First-principles data

crystal	space group	system	functional	bulk modulus B0 [GPa]
Co3Fe4Pd	P4/mmm	-	EAM (force field)	186
GeSi5	P3m1	on the lattice of SnSi5	GGA-PBEsol	61
BaGe2O6Pb	P4/mmm	-	MACE-MPA-0 (machine-learned potential)	157
SrCaZr2O6	Cmmm	-	r2SCAN+rVV10	162